Calculated properties

Compound  Symmetry  Case  Method  Enthalpy difference with respect to the zincblende (ZB) structure [meV/atom]
ordered Sn<sub>0.5</sub>Ge<sub>0.5</sub>  P6<sub>3</sub>mc, #186  at 4.5 GPa  GFN1-xTB (tight binding)  21.30